- TaN (P-6m2), structure type WC, compressive load ∥ [2-1-10], other σij = 0: r²SCAN (remark: past the first instability in r2SCAN) distance between the Ta-N neighbours that the load stretches most (at 22% compressive strain) 2.287 Å, distance between the Ta-N neighbours that the load stretches most (at 22.8% compressive strain) 2.292 Å, distance between the Ta-N neighbours that the load stretches most (at 23.4% compressive strain) 2.284 Å, distance between the Ta-N neighbours that the load stretches most (at 24% compressive strain) 2.277 Å, distance between the Ta-N neighbours that the load stretches most (at 26% compressive strain) 2.317 Å